PBEsol predicts that GaAgS2O8 in C2/m, monoclinic has a formation energy of -1.39 eV/atom.

r2SCAN+D3(BJ)-ATM gives Ge substituting for Nb in InNbO4 in P2/c (1 in 4) a ΔE_sub of 6.59 eV.

PBEsol predicts that the Mg-Hf-Zr compound MgHf4Zr5 in P4/mmm, tetragonal has a formation energy of 0.03 eV/atom.

MS0 predicts that Mg4CdHgSe6 (magnesium cadmium mercury selenide) in P1, triclinic (remark: doubtful) has a reciprocal of the direction-averaged inverse hole effective mass of 0.570 m_0.